DFT results

formula & symmetry & theory & maximum absolute site-projected moment within Fe spheres [μ_B] & maximum absolute site-projected moment within O spheres [μ_B] \\
\hline
LaFe12O19 & Cmcm & HSE06 hybrid DFT & 3.97 & 0.38 \\